DFT results

OFR2 gives Cu4Si (space group I4/m) (-1% uniaxial deformation along [110]) an average DOS within approximately ±0.2 eV of the Fermi level of 0.262 states/eV per atom.

r²SCAN gives MnIrCoSn (space group F-43m) an average DOS within approximately ±0.2 eV of the Fermi level of 0.273 states/eV per atom, a mean magnitude of the group velocity on the Fermi surface of 6.500 10⁵ m/s, a spin polarization around the Fermi energy of 58.86 % and a max. atomic spin moment m_s of 3.651 Bohr magnetons.

HISS+SOC gives LaAu2Li2 (space group I4/mmm) ((001) in-plane biaxial strain of -1.6%) an average DOS within approximately ±0.2 eV of the Fermi level of 0.360 states/eV per atom.

PBEsol+SOC gives V2Ta2Mo3 (space group C2/m) an average DOS within approximately ±0.2 eV of the Fermi level of 0.777 states/eV per atom.

GGA-PBEsol predicts that V3BC3 (space group Imm2) has an average DOS within approximately ±0.2 eV of the Fermi level of 0.640 states/eV per atom.

WC predicts that AgSnSb (space group P3m1) (-0.5% biaxial strain in the (0001) plane) has an average DOS within approximately ±0.2 eV of the Fermi level of 0.449 states/eV per atom and a mean magnitude of the group velocity on the Fermi surface of 8.730 10⁵ m/s.

HISS gives SrMnSi (space group P4/nmm) an average DOS within approximately ±0.2 eV of the Fermi level of 0.295 states/eV per atom, a spin polarization around the Fermi energy of 27.78 % and a max. atomic spin moment m_s of 3.909 Bohr magnetons.

r2SCAN+rVV10 predicts that YRu2NiGa4 (space group R-3m) has an average DOS within approximately ±0.2 eV of the Fermi level of 0.491 states/eV per atom.

r²SCAN predicts that Pd7Al (space group I4/mmm) ((001) in-plane biaxial strain of -0.8%) has an average DOS within approximately ±0.2 eV of the Fermi level of 1.032 states/eV per atom and a half-trace of the in-plane stress tensor (compression negative) of -1.327 GPa.

MS-PBEl predicts that NaUN4 (space group R-3m) has an average DOS within approximately ±0.2 eV of the Fermi level of 0.684 states/eV per atom.

rSCAN gives PtCoO2 (space group R-3m) (+1.5% uniaxial deformation along [0001]) an average DOS within approximately ±0.2 eV of the Fermi level of 0.168 states/eV per atom and a mean magnitude of the group velocity on the Fermi surface of 6.061 10⁵ m/s.

rev-vdW-DF2+U+SOC gives ScAuPd4 (space group F-43m) (on the lattice of ErAuPd4) an average DOS within approximately ±0.2 eV of the Fermi level of 0.644 states/eV per atom.

r²SCAN gives Y2Ni2Ga3 (space group C2/m) (+3% shear, axes [010] and [001]) an average DOS within approximately ±0.2 eV of the Fermi level of 0.676 states/eV per atom, an elastic strain energy of 3.625 meV atom⁻¹ and a shear stress of 2.238 GPa.

optB88-vdW gives PdPtNi4B2 (space group Amm2) ((001) in-plane biaxial strain of +1.6%) an average DOS within approximately ±0.2 eV of the Fermi level of 0.656 states/eV per atom.

HSE gives NiMgAs (space group F-43m) an average DOS within approximately ±0.2 eV of the Fermi level of 0.387 states/eV per atom and a mean magnitude of the group velocity on the Fermi surface of 7.862 10⁵ m/s.

HSE gives MgY2S3 (space group P-3m1) an average DOS within approximately ±0.2 eV of the Fermi level of 0.230 states/eV per atom.

PBEsol+SOC gives Nb2CrRu (space group Fm-3m) an average DOS within approximately ±0.2 eV of the Fermi level of 0.495 states/eV per atom.

GGA-PBEsol gives TiW2Al5 (space group P4/mmm) an average DOS within approximately ±0.2 eV of the Fermi level of 0.612 states/eV per atom.

DFT-LDA gives Bi2O2Te (space group I4/mmm) (+2.4% biaxial strain in the (100) plane) an average DOS within approximately ±0.2 eV of the Fermi level of 0.075 states/eV per atom.

N12 gives Ti2Co3Mg2 (space group R3m) an average DOS within approximately ±0.2 eV of the Fermi level of 1.090 states/eV per atom, a spin polarization around the Fermi energy of -16.53 % and a max. atomic spin moment m_s of 1.203 Bohr magnetons.

r2SCAN+rVV10 predicts that CdRuNi2C (space group P4/mmm) (+1.5% uniaxial deformation along [100]) has an average DOS within approximately ±0.2 eV of the Fermi level of 0.374 states/eV per atom, an elastic strain energy of 2.058 meV atom⁻¹ and a longitudinal stress in uniaxial tension (+) or compression (−) of 3.593 GPa.

r2SCAN+rVV10 gives BaNi3Si (space group P4/nmm) an average DOS within approximately ±0.2 eV of the Fermi level of 0.703 states/eV per atom.

DFT-LDA predicts that Y2RePt3Si4 (space group P-4m2) (+4.5% biaxial strain in the (001) plane) has an average DOS within approximately ±0.2 eV of the Fermi level of 0.409 states/eV per atom.

r²SCAN gives PbCuPt2O6 (space group Cmmm) (same cell size and shape as PbPdPt2O6) an average DOS within approximately ±0.2 eV of the Fermi level of 0.418 states/eV per atom, a spin polarization around the Fermi energy of -40.12 % and a max. atomic spin moment m_s of 0.410 Bohr magnetons.